harmonic transition-state theory on optB88-vdW//rev-vdW-DF2 run on fragmentation of adsorbed WF6 into adsorbed WF5 and one fluorine adatom on the Si-terminated (112) face of tetragonal WSi2 with silicon predeposited at an areal density of 14.5 atoms/nm², periodic surface cell of 1.24 square nanometres (remark: the same calculation in rev-vdW-DF2 missed its lab check on clean surfaces' barriers; the search may have missed a lower arrangement of the layer; the saddle is mainly another motion than the bond's breaking; may be too fast, as any rise to the separated fragments isn't counted) finished: common logarithm of the reaction probability per molecule striking the surface from the gas at 300 °C = -0.1
harmonic transition-state theory on rev-vdW-DF2 run on *RhCl3 → *RhCl2 + *Cl on Rh(111) predosed with boron to 23.8 atoms nm⁻², periodic surface cell of 1.01 square nanometres (remark: this method missed its lab check on clean surfaces' barriers; the layer has a lower arrangement that the search missed; the saddle has no imaginary mode on a rigid slab; the surface itself rearranges; counts from the reactant's rearranged layer; the saddle is mainly another motion than the bond's breaking; may be too fast, as any rise to the separated fragments isn't counted) finished: common logarithm of the reaction probability per molecule striking the surface from the gas at 300 °C = 0.0
harmonic transition-state theory on r2SCAN+rVV10//rev-vdW-DF2 run on reaction Ni(CH2CHCH2)(Cp)* → Ni(Cp)* + CH2CHCH2* on Ni-terminated δ-Ni2Si(100) (axes b < a < c) precovered with 7.6 H per nm², periodic surface cell of 1.05 square nanometres (remark: the same calculation in rev-vdW-DF2 missed its lab check on clean surfaces' barriers; the layer rearranges into a higher form than its reference, and a lower one may exist; close to its periodic image, so may depend on the cell's size; a lower path may have been missed; only an estimate, as no saddle converged; may be too fast, as any rise to the separated fragments isn't counted) finished: log10 of the probability of reaction per impinging gas molecule at 300 °C, provided the layer does not block it = 0.0
harmonic transition-state theory on RPBE//rev-vdW-DF2 run on Si3H8* → SiH3SiHSiH3* + H* over Si-terminated Mo3Si(110) in the presence of 3.7 PF3 per nm², periodic surface cell of 1.35 square nanometres (remark: the barrier may be too high, as the path starts above the reactants' lowest state; the layer rearranges into a higher form than its reference, and a lower one may exist) finished: log10 of the probability of reaction per impinging gas molecule at 300 °C, provided the layer does not block it = -19.4
harmonic transition-state theory on optB88-vdW//rev-vdW-DF2 run on the reaction chd* → cyclo[CH2CHCHCHCHCH]* + H* on Ru(0001) precovered with 1.3 cod per nm², 1.59 nm² cell, chd: 1,3-cyclohexadiene, cod: 1,5-cyclooctadiene (remark: the same calculation in rev-vdW-DF2 missed its lab check on clean surfaces' barriers; any barrier to entering the layer is left out; may be too fast, as any rise to the separated fragments isn't counted) finished: log10 of the probability of reaction per impinging gas molecule at 300 °C, provided the layer does not block it = 0.0
harmonic transition-state theory on rev-vdW-DF2 run on reaction SiH2Cl2* → SiH2Cl* + Cl* on Ni/Si-terminated NiSi(111) precovered with 1.9 (EtCp) per nm², periodic surface cell of 1.54 square nanometres (remark: this method missed its lab check on clean surfaces' barriers; any barrier to entering the layer is left out; only an estimate, as no saddle converged) finished: log10 of the probability of reaction per impinging gas molecule at 300 °C, provided the layer does not block it = -0.5
harmonic transition-state theory on rev-vdW-DF2 run on the reaction AlI3* → AlI2* + I* on Al/Ir-terminated IrAl(110) precovered with 7.8 Cl per nm², 1.02 nm² cell (remark: this method missed its lab check on clean surfaces' barriers; the barrier may be too high, as the path starts above the reactants' lowest state; any barrier to entering the layer is left out; the saddle is mainly another motion than the bond's breaking; may be too fast, as any rise to the separated fragments isn't counted) finished: log10 of the probability of reaction per impinging gas molecule at 300 °C, provided the layer does not block it = -3.7
harmonic transition-state theory on RPBE//rev-vdW-DF2 run on PtCl2(CO)2* → PtCl(CO)2* + Cl* elementary reaction on Si-terminated PtSi ((011) facet, axes b < a < c) with an I precoverage of 5.7 per nm², periodic surface cell of 1.58 square nanometres (remark: the barrier may be far too high, as the top wasn't joined to the reactant; any barrier to entering the layer is left out; no saddle, as the path falls straight to the products; may be too fast, as any rise to the separated fragments isn't counted) finished: log10 of the probability of reaction per impinging gas molecule at 300 °C, provided the layer does not block it = -23.9
harmonic transition-state theory on r2SCAN+rVV10//rev-vdW-DF2 run on reaction Ir(EtCp)(cod)* → Ir(cod)* + (EtCp)* on Ir(111) precovered with 3.7 CO per nm², 1.61 nm² cell, cod: 1,5-cyclooctadiene (remark: the same calculation in rev-vdW-DF2 missed its lab check on clean surfaces' barriers; the barrier may be too high, as the path starts above the reactants' lowest state; any barrier to entering the layer is left out; DFT didn't follow the whole path; may be too fast, as any rise to the separated fragments isn't counted) finished: log10 of the probability of reaction per impinging gas molecule at 300 °C, provided the layer does not block it = -0.2
harmonic transition-state theory on rev-vdW-DF2 run on the reaction AlCl3* → AlCl2* + Cl* on Al-terminated Al3Ta(110) precovered with 8.6 CH3O per nm², 1.4 nm² cell (remark: this method missed its lab check on clean surfaces' barriers; the saddle has no imaginary mode on a rigid slab; the surface itself rearranges; counts from the reactant's rearranged layer; the top may be too high, as its layer is in a higher form than the reactant's; may be too fast, as any rise to the separated fragments isn't counted) finished: log10 of the probability of reaction per impinging gas molecule at 300 °C, provided the layer does not block it = -14.9
harmonic transition-state theory on RPBE//rev-vdW-DF2 run on the reaction Ni(EtCp)2* → Ni(EtCp)* + (EtCp)* on Al/Ni-terminated NiAl(110) precovered with 11.0 H per nm², 1.64 nm² cell (remark: any barrier to entering the layer is left out; may be too fast, as any rise to the separated fragments isn't counted) finished: log10 of the probability of reaction per impinging gas molecule at 300 °C, provided the layer does not block it = -21.1
harmonic transition-state theory on rev-vdW-DF2 run on the reaction NbF5* → NbF4* + F* on Si-terminated NbSi2(10-12) precovered with 7.8 Cl per nm², 1.53 nm² cell (remark: this method missed its lab check on clean surfaces' barriers; the layer has a lower arrangement that the search missed; the surface itself rearranges; counts from the reactant's rearranged layer; any barrier to entering the layer is left out; may be too fast, as any rise to the separated fragments isn't counted) finished: log10 of the probability of reaction per impinging gas molecule at 300 °C, provided the layer does not block it = -5.4
harmonic transition-state theory on r2SCAN+rVV10//rev-vdW-DF2 run on reaction SiCl4* → SiCl3* + Cl* on Si-terminated TaSi2(10-12) precovered with 7.9 Cl per nm², periodic surface cell of 1.53 square nanometres (remark: the same calculation in rev-vdW-DF2 missed its lab check on clean surfaces' barriers; the layer has a lower arrangement that the search missed; the barrier may be too high, as the path starts above the reactants' lowest state; the surface itself rearranges; counts from the reactant's rearranged layer; the top may be too high, as its layer is in a higher form than the reactant's; may include a further rebuilding of the surface; DFT didn't follow the whole path; may be too fast, as any rise to the separated fragments isn't counted) finished: log10 of the probability of reaction per impinging gas molecule at 300 °C, provided the layer does not block it = -22.9
harmonic transition-state theory on RPBE//rev-vdW-DF2 run on RhCl3* → RhCl2* + Cl* elementary reaction on Si-terminated MnP-type RhSi ((011) facet, axes b < a < c) with an H precoverage of 15.2 per nm², periodic surface cell of 1.58 square nanometres (remark: the saddle has no imaginary mode on a rigid slab; may be too fast, as any rise to the separated fragments isn't counted) finished: log10 of the probability of reaction per impinging gas molecule at 300 °C, provided the layer does not block it = 0.0
harmonic transition-state theory on RPBE//rev-vdW-DF2 run on reaction EtCpH* → (EtCp)* + H* on Si-terminated NiSi2(111) precovered with 13.0 Si per nm², 1.15 nm² cell, EtCpH: 1-ethylcyclopentadiene (remark: the barrier may be too high, as the path starts above the reactants' lowest state; the surface itself rearranges) finished: common logarithm of the reaction probability per molecule striking the surface from the gas at 300 °C = -12.8
harmonic transition-state theory on RPBE//rev-vdW-DF2 run on the reaction SiCl4* → SiCl3* + Cl* on Ru/Si-terminated CsCl-type RuSi(110) precovered with 12.3 O per nm², 0.97 nm² cell (remark: the layer has a lower arrangement that the search missed; the surface itself rearranges; counts from the reactant's rearranged layer; the search may have missed a lower arrangement of the layer; may include a further rebuilding of the surface; only an estimate, as no saddle converged; may be too fast, as any rise to the separated fragments isn't counted; DFT didn't follow the whole path) finished: log10 of the probability of reaction per impinging gas molecule at 300 °C, provided the layer does not block it = -26.6
harmonic transition-state theory on rev-vdW-DF2 run on Co(CH2CHCH2)(CO)3* dissociation to Co(CH2CHCH2)(CO)2* and CO* on the Si-terminated CoSi2(111) surface at a precoverage of 6.1 Co nm⁻², periodic surface cell of 1.49 square nanometres (remark: this method missed its lab check on clean surfaces' barriers; the barrier may be far too high, as the path may not begin at the reactant's lowest pose; may be too fast, as any rise to the separated fragments isn't counted) finished: common logarithm of the reaction probability per molecule striking the surface from the gas at 300 °C = 0.0
harmonic transition-state theory on r2SCAN+rVV10//rev-vdW-DF2 run on reaction Ru(acac)2(CO)2* → Ru(CH3C(O)CC(CH3)O)(acac)(CO)2* + H* on Al-terminated RuAl(100) precovered with 2.5 CH3 per nm², 1.61 nm² cell, acac: acetylacetonate (remark: the same calculation in rev-vdW-DF2 missed its lab check on clean surfaces' barriers; the barrier may be far too high, as the path may not begin at the reactant's lowest pose; any barrier to entering the layer is left out; may be too fast, as any rise to the separated fragments isn't counted) finished: log10 of the probability of reaction per impinging gas molecule at 300 °C, provided the layer does not block it = 0.0
harmonic transition-state theory on RPBE//rev-vdW-DF2 run on dissociation of MoO2Cl2* into MoO2Cl* and Cl* on the Si-terminated (112) surface of tetragonal MoSi2 precovered with 4.8 Cl atoms/nm², periodic surface cell of 1.24 square nanometres (remark: the surface itself rearranges; the layer rearranges into a higher form than its reference, and a lower one may exist; no saddle, as the path falls straight to the products; may be too fast, as any rise to the separated fragments isn't counted) finished: log10 of the probability of reaction per impinging gas molecule at 300 °C, provided the layer does not block it = -9.2
harmonic transition-state theory on rev-vdW-DF2 run on surface reaction N2H4(ads) → 2 NH2(ads) on Mo(110) with CH2CHCHCH2 preadsorbed at a coverage of 1.8 nm⁻², periodic surface cell of 1.12 square nanometres (remark: this method missed its lab check on clean surfaces' barriers; the layer has a lower arrangement that the search missed; any barrier to entering the layer is left out) finished: log10 of the probability of reaction per impinging gas molecule at 300 °C, provided the layer does not block it = 0.0
harmonic transition-state theory on optB88-vdW//rev-vdW-DF2 run on surface reaction SiH2Cl2(ads) → SiH2Cl(ads) + Cl(ads) on Co/Si-terminated CoSi(100) initially covered with CH2CHCH2 at 3.4 per nm², periodic surface cell of 1.17 square nanometres (remark: the same calculation in rev-vdW-DF2 missed its lab check on clean surfaces' barriers; the saddle has no imaginary mode on a rigid slab; the layer rearranges into a higher form than its reference, and a lower one may exist) finished: log10 of the probability of reaction per impinging gas molecule at 300 °C, provided the layer does not block it = -0.2
harmonic transition-state theory on optB88-vdW//rev-vdW-DF2 run on reaction ScCp2Cl* → ScCpCl* + (Cp)* on Al/Sc-terminated Al3Sc(111) precovered with 10.3 H per nm², periodic surface cell of 2.03 square nanometres (remark: the same calculation in rev-vdW-DF2 missed its lab check on clean surfaces' barriers; any barrier to entering the layer is left out; DFT didn't follow the whole path; may be too fast, as any rise to the separated fragments isn't counted) finished: log10 of the probability of reaction per impinging gas molecule at 300 °C, provided the layer does not block it = -2.3
harmonic transition-state theory on rev-vdW-DF2 run on formation of Rh(CH2CHCH2)(CO)* and CO* from Rh(CH2CHCH2)(CO)2* on the Al/Rh-terminated (110) facet of RhAl already carrying 15.8 Rh adatoms per nm², periodic surface cell of 1.01 square nanometres (remark: this method missed its lab check on clean surfaces' barriers; may be too fast, as any rise to the separated fragments isn't counted) finished: common logarithm of the reaction probability per molecule striking the surface from the gas at 300 °C = 0.0